## Nb<sub>7</sub>Bi (space group No. 229)
r2SCAN meta-GGA results
bulk modulus K: 173 GPa

## chalcopyrite NaPN<sub>2</sub> (space group No. 122)
r2SCAN meta-GGA results
bulk modulus K: 143 GPa

## Rb<sub>3</sub>MoO<sub>4</sub> (space group No. 14)
r2SCAN+U results
bulk modulus K: 29 GPa

## Cu<sub>2</sub>Ge<sub>3</sub>O<sub>8</sub> (space group No. 12)
r2SCAN+U results
bulk modulus K: 166 GPa

## Mg<sub>2</sub>Be<sub>4</sub>CO<sub>4</sub> (space group No. 139)
r2SCAN meta-GGA results
bulk modulus K: 136 GPa

## V<sub>6</sub>FeSi (space group No. 200)
r2SCAN meta-GGA results
bulk modulus K: 192 GPa

## TaPdPt<sub>2</sub> (space group No. 139)
r2SCAN meta-GGA results
bulk modulus K: 271 GPa

## Cu4CdZnO8 (space group P2/c)
r2SCAN meta-GGA results
bulk modulus K: 149 GPa

## Hf<sub>2</sub>HgC (space group No. 194)
DFT (PBEsol) results
bulk modulus K: 147 GPa

## CoNiBe2 (space group Fm-3m)
r2SCAN meta-GGA results
bulk modulus K: 209 GPa

## Ba<sub>7</sub>Cl<sub>2</sub>F<sub>12</sub> (space group No. 174)
r2SCAN meta-GGA results
bulk modulus K: 58 GPa

## marcasite-type RuTe2 (space group Pnnm)
r2SCAN meta-GGA results
bulk modulus K: 115 GPa

## YbMg<sub>5</sub>Pd (space group No. 63)
DFT (PBEsol) results
bulk modulus K: 46 GPa

## Sc<sub>6</sub>SiS<sub>5</sub> (space group No. 12)
r2SCAN meta-GGA results
bulk modulus K: 98 GPa

## Ag<sub>2</sub>GaBSe<sub>4</sub> (space group No. 82)
r2SCAN meta-GGA results
bulk modulus K: 66 GPa

## KTaTe<sub>3</sub> (space group No. 62)
r2SCAN meta-GGA results
bulk modulus K: 21 GPa